Simulation summary

When trigonal CdZn₅O₆ (P3m1) (-0.5% biaxial strain in the (0001) plane) is calculated with DFT-PBE (remark: doubtful: the gap is so narrow that the bands may be inverted), the direction-averaged hole mass m_h (harmonic mean) is 0.295 m0.
When monoclinic InGa₃Al₂N₆ (Cm) (+1% uniaxial strain along [100]) is calculated with MACE-MPA-0 (machine-learned potential), the mean atomic volume is 12.0 Å^3/atom.
When a sheet of ordered W₀.₅Mo₀.₅S₁.₅Se₀.₅ is calculated with r²SCAN+rVV10 (remark: doubtful), the electron affinity χ is 4.13 eV.
We ran rigid-ion Morse (force field) on tetragonal MgFe₂O₄ (I4₁/amd) (-1.6% uniaxial strain along [100]) (remark: doubtful) and found that its energy relative to the unstrained structure is 1.676 meV/atom and its stress along the uniaxial loading direction (positive for tension) is -3.243 GPa.